First-principles data

| Compound | Space group | Method | Calculated minimum direct band gap [eV] | Calculated density [g/cm³] | ΔE vs. competing phases [meV/atom] |
|---|---|---|---|---|---|
| AlZnAsSe | R3m | HSE06 | 2.36 | 4.44 | 4 |